Sn3HfSe8 in R-3m was studied in DFT (PBEsol), where its density of states within about 0.4 eV of the Fermi energy equals 0.244 states/eV per atom.
BiNbLi2O6 in R32 (SL with (m, n) = (2, 2)) was studied in DFT (PBE), where its mass density equals 5.904 g/cm3, its mean nearest-neighbor separation equals 1.976 Å, its lattice parameter a equals 5.302 Å, its lattice parameter c equals 28.54 Å, its average distance between Nb and its 6 nearest neighbours equals 2.001 Å and its average distance between Bi and its 6 nearest neighbours equals 2.127 Å.
A sheet of molybdenum disulfide (MoS2) (two monolayers stacked with a 180° twist, sulfur above molybdenum) was studied in hybrid DFT (HSE06), where its calculated E_gap equals 1.8 eV.
ScAlN2 in P4/mmm was studied in DFT (PBE), where its volume equals 10 Å³/atom.